alpha-cristobalite SiO2 (101) surface carrying 4.9 × 10¹⁴ single silanols/cm², band of the Si-O stretch of OH bonded to Si (mixed with the motion of the slab's own bonds; bend of OH bonded to Si; the higher in wavenumber of 2 such; one mode per cell) at the reacting site before the step B-O-H* + Hf(NMe2)4 → B-O-Hf(NMe2)3* + HNMe2 (earlier: BCl3 binds at O-H and loses Cl as HCl, then H2O replaces the grafted group's Cl with OH, releasing HCl (twice)), lateral cell size 1.6 nm² by DFT-PBEsol (remark: not checked against measurements; rough, from few k-points) => infrared band strength per cell, summed over the two in-plane axes 100 km/mol
RuCp2/W(110) (clean surface), molecular adsorption, coverage 0.88 nm⁻² by r2SCAN+rVV10 (remark: this method missed its lab check; partly dissociated, with a bond stretched by over 18%) => adsorbate binding energy Eb (more negative = stronger binding) -4.14 eV
ordered Hf0.5Zr0.5O2 (P2_1), K-on-Zr substitution, ordered phase of the alloy by DFT-HSE06 (remark: the carriers may be the host's own; a charge may not be stable; the host's gap may be too narrow) => charge-state transition level (3+/+) referenced to the VBM 0.74 eV, charge-state transition level (3+/+) under the CBM 5.00 eV
silicon (100) surface in the 2×1 reconstruction with one bromine atom at each end of every dimer, etch step (*Si)2(*SiBr)SiBr + MeOH(g) → (*Si)2(*SiBr)Si(OCH3) + HBr(g) (MeOH replacing Br), periodic slab with a lateral area of 1.18 nm² by HSE06-D3(BJ)//r2SCAN+rVV10 (remark: r2SCAN+rVV10 missed its lab check on barriers) => activation energy from the adsorbed state 0.94 eV, ETS (relative to separated reactants) 0.72 eV, activation energy of the reverse reaction starting from the adsorbed products 0.71 eV, ΔE_overall (maximum of later-state minus earlier-state energy, incl. desorption) 0.94 eV
5-fold site of α-AlF3(01-12), ligand transfer F* + AlH(CH3)2 → H* + AlF(CH3)2, which hands H to a top Al atom (originally bonded to 5 F), lateral cell area of 1.92 nm² by ωB97M-V//r2SCAN+rVV10 (remark: not checked against measurements) => adsorption energy of the reactant in the initial state, negative when bound -2.44 eV, reaction energy ΔE = E(separated products) − E(separated reactants) 0.41 eV, energy of reaction from the isolated reactants to the adsorbed products, without desorption -2.03 eV, desorption energy of the volatile product 2.44 eV
hydroxylated hexagonal La2O3(0001), with 10.0 OH per nm², reaction O-H* + HfCp(NMe2)3 → O-Hf(C5H5)(NMe2)2* + HNMe2 (first ligand exchange), 1.20 nm² cell by RPBE//r2SCAN+rVV10 (remark: not checked against measurements) => reaction energy after byproduct desorption, relative to the separated reactants -0.22 eV, energy of the separated products relative to the separated reactants for the best site identified 0.13 eV, E(adsorbed products before desorption) − E(separated reactants) 0.72 eV, E_des of the gas-phase product -0.94 eV
SiBrI3(ads) → SiBrI2(ads) + I(ads) on clean Si-terminated ZrSi2(021), axes c < a < b by harmonic transition-state theory on optB88-vdW//rev-vdW-DF2 (remark: the same calculation in rev-vdW-DF2 missed its lab check on barriers; no saddle, as the path falls straight to the products) => log10 of the reverse reaction rate per site in s⁻¹ at unit coverages and 300 °C -1.7, log10 of the fraction of gas-phase collisions with the surface that lead to reaction at 300 °C 0.0
As dangling bond (backed by three Ga) with added OH near the interface of HfO2 on GaAs(110), d = 1.1 Å from interface 2 into GaAs, lower GaAs(110)/HfO2 interface by DFT-r2SCAN (remark: one site in one model; shallow levels aren't counted; a lower structure may be missing; the passivant doesn't stay bonded at the defect; the defect moves or rebonds away from this site; its depth differs with its charge) => lowest-energy charge state with the Fermi level at the GaAs valence band edge -1 e, stable charge state at the CBM of GaAs -2 e
theta-aluminium oxide (C2/m), Hf-on-Al substitution complexed with an Al-site vacancy, charge +1, spin 3/2, on the Al site with 4 O at a mean 1.77 Å and the Al site with 4 O at a mean 1.77 Å, about Cs symmetry, nucleus: O with 2 Al at 1.80 to 1.89 Å, with the most spin, mean of 2 alike by r2SCAN on HSE06 geometries (remark: the ground state is unsure; in a test radical the isotropic part was over 25% off the all-electron value) => ¹⁷O hyperfine coupling (Axx + Ayy + Azz)/3 -33.2 MHz, axial component of the ¹⁷O hyperfine tensor, (A∥ − A_iso)/2 -40.1 MHz
diamond-cubic Ge (Fd-3m), N on Ge's site next to Sn on Ge's site, at the measured lattice, charge +1, C3v symmetry, local vibrational mode: the 2nd highest of 2, 2-fold degenerate by DFT-r2SCAN => harmonic wavenumber shift Δν for ¹⁵N-for-¹⁴N substitution at the defect's nitrogen atom -12.2 cm^-1
amorphous oxide with a metal composition of In:Ga:Zn = 3:1:2, O atom (bonded to 3 In and 1 Ga; 3.05 Å from the defect) at an O vacancy holding one H (charge -1; as H on metal; the missing O was bonded to 1 In and 2 Zn; nearest metals Zn at 1.8 Å, In at 1.9 Å, Zn at 1.9 Å, In at 3.1 Å and Ga at 3.5 Å) by DFT-r2SCAN (remark: such values missed their lab check; a learned potential made the glass; it may ionize in a larger cell; metals trap two of the electrons, and in HSE06 such forms are almost never as stable as charge +1) => nuclear quadrupole coupling constant C_Q of ¹⁷O 3.36 MHz, electric-field-gradient (EFG) asymmetry η 0.51
Si2N2O (disilicon dinitride oxide) (Cmc2_1), N antisite on the O site, charge 0, Cs symmetry, atom: the defect's N, with 2 Si as neighbours by DFT-r2SCAN => highest single-atom vibrational wavenumber with all other atoms frozen 1011 cm^-1, middle principal Einstein frequency of the atom with the rest of the lattice held fixed 414 cm^-1, single-atom vibrational frequency in the softest direction with all other atoms frozen 350 cm^-1
reaction of Si(NH2)(OH)2-N(SiH3)2 (Si3N4 cluster model) with two HF in water to break the Si–N bond, 3 additional explicit water molecules, 1 M preassociated etchant, associative pathway by ωB97M-V/SMD//B3LYP-D4 (remark: this method missed its lab check; probably overstates the barrier, as another protonated group would leave first; ωB97M-V's Si-N barriers are far below those from measured etch rates) => gas-phase electronic component of the free-energy barrier at 25 °C 0.6 kJ/mol, ΔΔG‡_solv (continuum model, 25 °C) 39.5 kJ/mol, zero-point correction to the Gibbs free energy barrier at 25 °C -9.2 kJ/mol, ΔH_therm contribution to ΔG‡(25 °C) -6.4 kJ/mol, −TΔ‡S (25 °C) 14.6 kJ/mol
a free-standing (111) film of 5 cation layers cut from non-polar orthorhombic (Pbcn) HfO2, indexed on a 4.9 × 5.7 × 5.2 Å cell, with 2 × (O replaced by NH) on each face per 48 Å² cell by r2SCAN on r2SCAN+rVV10 geometries (remark: not checked against measurements; the bare film is only metastable; it may have no barrier to the lower form; only metastable) => surface functionalization energy per O replaced by NH (from the bare film, reactant NH3, byproduct H2O, negative if downhill) 1.139 eV
AlSb (F-43m) at a substitutional O doping level of 2.7×10²⁰ cm⁻³ (Sb-site dopant fraction x = 1.56%), neutral dopant superlattice, lattice fixed at the undoped r2SCAN+rVV10 value, 3m site, without SOC by DFT-r2SCAN (remark: not checked against measurements) => Ec(L) − E_CBM in the undoped host 0.229 eV, change in L-valley energy upon doping, measured from the conduction band edge 0.024 eV, conduction band energy at the Γ point with respect to the CBM in the pristine host 0.626 eV, doping-induced change in the conduction valley offset EΓ − Ec 0.031 eV
normal Al-O bond close to the amorphous Al2O3/SnO(001) interface, 0.4 Å into the amorphous Al2O3 from interface 1, total charge 0, reaction: Al-O + HF → Al-F + H-O by RPBE (remark: one path at one site in one model; the bonds that change differ from those named; an end point may not be fully relaxed; may include a change elsewhere in the stack; more than one step, with one saddle converged; HSE06 and r2SCAN have different tops; not checked against measurements) => activation energy for the reverse reaction, Ea,r 0.99 eV
Mg at the Σ13 (31-40)[0001] symmetric tilt grain boundary in hcp Ru, substituting for Ru 0.9 Å from the boundary plane, one solute atom per 0.83 nm² by DFT-r2SCAN (remark: this method missed its lab check) => E_seg vs. substitutional solute in bulk Ru (E_seg < 0: segregation favored) -0.95 eV
surface step MoF5* + Si* → MoF4* + SiF* on the Si-terminated Mo3Si(110) surface carrying 8.9 preadsorbed Si per nm², simulation cell of 1.35 nm² in the surface plane by rev-vdW-DF2 (remark: this method missed its lab check on clean surfaces' barriers; the clean surface's value is doubtful; only an estimate, as no saddle converged) => ΔΔE_TS (covered − clean, each vs. gas phase) 0.90 eV
the reaction Rh(EtCp)(chd)* → Rh(chd)* + (EtCp)* on Rh(211) precovered with 11.2 H per nm², 1.78 nm² cell, chd: 1,3-cyclohexadiene by harmonic transition-state theory on optB88-vdW//rev-vdW-DF2 (remark: the same calculation in rev-vdW-DF2 missed its lab check on clean surfaces' barriers; the saddle has no imaginary mode on a rigid slab; an earlier saddle may be higher; may be too fast, as any rise to the separated fragments isn't counted) => log10 k_fwd (s⁻¹) at 200 °C 11.9, log10 k_fwd (s⁻¹) at 300 °C 12.1, log10 k_fwd (s⁻¹) at 400 °C 12.3, log10 of the reactive sticking probability at 300 °C, assuming no blocking by the layer 0.0
bare Cu(100) surface, surface Cu atom (bonded to 8 Cu, and to N of the adsorbate; 0.1 Å above the adsorbate-free surface's top heavy atom; one of 2 alike) beside intact adsorbed NH2, surface concentration Γ = 0.99 nm⁻² by r2SCAN+rVV10 => shortest Cu–Cu bond length 2.48 angstrom, maximum bond distance r_max(Cu–Cu) 2.64 angstrom, d(Cu–N_ads) 1.94 angstrom
bare RuAl(110), ordered monolayer of the alcohol C10H5F17O (R-OH → RO* + ½ H2, R = 1H,1H,2H,2H-perfluorodecyl), 2.66 molecules per nm², 1 per cell by rev-vdW-DF2 (remark: this kind of calculation missed its lab check; r2SCAN+rVV10's magnetism here may be an artefact; such tilts were far too large) => polar angle of the tail axis measured from the substrate normal 49 degrees
Sr/Ta co-substituted rutile TiO2 (1 Sr and 2 Ta per 16 f.u., each replacing one Ti), lowest in energy of the configurations sampled, zero-stress P1 structure, undistorted rutile axes a ≤ b, monodomain at 0 K with strain held fixed by DFT (LDA) (remark: the same calculation in r2SCAN+rVV10 missed its lab check; the rutile cell can't hold a distortion that may lower it; the cell is polar, so this may be a frozen ferroelectric's response; undoped rutile TiO2 comes out much too soft) => mean static relative permittivity 195, εs along a 170, εb(0) 191, εc(0) 225
interstitial carbon near the 4H-SiC(1-100)/SiO2 interface, 1.0 Å into the amorphous SiO2 from interface 2, bonded to 1 C + 1 O at charge +2, bonded to 1 C + 1 O + 1 Si at charge -2 by DFT-HSE06 (remark: one site in one model; the defect moves or rebonds away from this site) => total spin moment in charge state 0 0.00 Bohr magnetons, d(C–O), shortest bond of the C atom, q = 0 1.218 angstrom, atomic charge of C in the intrinsic atomic orbital basis, charge state 0 0.58 e
4H-silicon carbide, Re-on-Si substitution, 4H polytype, charge +2, spin 1/2, on the quasi-cubic site of Si, about C1 symmetry, nucleus: Si with 4 C at 1.86 to 1.92 Å, 3.11 Å from the atom with the most spin, mean of 3 alike by r2SCAN on HSE06 geometries (remark: the isotropic part lacks core polarization) => ²⁹Si Fermi contact term -54.7 MHz, b(²⁹Si) (A∥ = a + 2b) -4.48 MHz
CdTe (cadmium telluride) (F-43m), uniaxial strain ⊥ (100), zero transverse strain by RPBE => tensile Cauchy stress σ at a strain of 1.2% 0.49 GPa, tensile Cauchy stress σ at a strain of 3% 1.19 GPa, tensile Cauchy stress σ at a strain of 6% 2.28 GPa, tensile Cauchy stress σ at a strain of 9% 3.28 GPa, tensile Cauchy stress σ at a strain of 12% 4.18 GPa, tensile Cauchy stress σ at a strain of 15% 5.00 GPa
β-Ga2O3 (C2/m) with Mn on 4.17% of the Ga sites (1.6×10²¹ cm⁻³), periodic array of neutral dopants, site beside 6 O, at the undoped r2SCAN lattice, site symmetry m, no spin-orbit coupling by LAK on r2SCAN geometries (remark: not checked against measurements; another form is close in energy, and other methods may prefer it) => shift of the lowest majority-spin VBM-derived level upon doping -0.038 eV, majority-spin spectral weight of the lowest VBM sublevel 60 %, doping-induced shift of the second-lowest level of the split valence band edge (majority spin) 0.049 eV, majority-spin spectral weight of the second-lowest VBM sublevel 35 %
germanium dangling bond back-bonded to three germanium atoms near the interface of GeO2 with Ge(111), d_int = 0.8 Å (in Ge, from interface #2) by DFT-HSE06 (remark: one site in one model; this method failed its lab check on Si and SiC) => thermodynamic charge-state transition energy (0/-1) from the top of the germanium valence band 0.16 eV, EC − Et (0/-1, Ge) 0.50 eV, thermodynamic charge-state transition energy (0/-1) measured from the valence band top of amorphous GeO2 3.69 eV, (0/-1) charge transition level below the CBM of amorphous GeO2 1.50 eV
V_O near the SiO2/Si(001) interface, 1.3 Å into the amorphous SiO2 from interface 1, total charge 0, reaction: Si-Si + HF → Si-F + H-Si by RPBE (remark: one path at one site in one model; not checked against measurements) => IS energy referenced to the separated reactants, neutral site and gas-phase HF 0.62 eV, ΔETS vs. neutral site + HF(g) 2.04 eV, EFS − E(site⁰) − E(HF, gas) -0.74 eV
the reaction Cu(P(CH3)3)(Cp)* + H* → Cu(P(CH3)3)* + CpH* on Al/Cu-terminated η2-CuAl(001) (axes b < c < a) by rev-vdW-DF2 (remark: this method puts whole depositions too far uphill) => energy of reaction with all species adsorbed separately -1.02 eV
Os (osmium) (P6_3/mmc), freestanding 0.65 nm thick membrane with (0001) surface orientation, made, 3-atomic-layer slab, ordered H adsorption on the top side at 7.7 × 10¹⁴ atoms/cm², conduction along [11-20] at 300 K, site-projected within atomic spheres by DFT-r2SCAN => G_ads/G_total (ballistic, adsorbed H) 0.5 %, layer-resolved ballistic conductance fraction (layer 1 from the top) 39.0 %, layer-resolved ballistic conductance fraction (layer 2 from the top) 23.8 %, layer-resolved ballistic conductance fraction (layer 3 from the top) 36.7 %
decomposition step of surface-bound cyclic CH2CH2CH2CHCH to cyclic CH2CH2CHCHCH plus adsorbed H on Ir(100) by harmonic transition-state theory on rev-vdW-DF2 (remark: this method missed its lab check on barriers) => log10 k_fwd (s⁻¹) at 200 °C 9.7, log10 k_fwd (s⁻¹) at 300 °C 10.3, log10 k_fwd (s⁻¹) at 400 °C 10.7, log10 of the reverse reaction rate per site in s⁻¹ at unit coverages and 300 °C 5.5, log10 of the fraction of gas-phase collisions with the surface that lead to reaction at 300 °C 0.0
Pbca Hf0.5Zr0.5O2 doped with 6.25% La on the cation sublattice, with 1.56% charge-compensating plus 3.12% uncompensated vacancies on the O sublattice, 0 GPa, Hf15Zr15La2O61 quasirandom supercell, single configuration by DFT-r2SCAN (remark: not checked against measurements) => energy above the polar orthorhombic phase (Pca2_1) -5.5 meV per formula unit